First-principles data

When orthorhombic Ba3Al2Si2 (space group #71) (-1.5% isotropic strain within the (100) plane) is calculated with DFT (r2SCAN), the longest Ba bond length in the first coordination shell is 3.646 angstrom and the εzz (z normal to the (100) plane) is 0.543 %.